ordered Sn0.5Ge0.25Si0.25 in P-4m2, No. 115 ((001) in-plane biaxial strain of -0.5%) was studied in PBEsol, where its volume equals 27.5 Å³/atom.
Cs2Na2SeTe in P4mm was studied in PBEsol, where its static dielectric constant equals 9.2.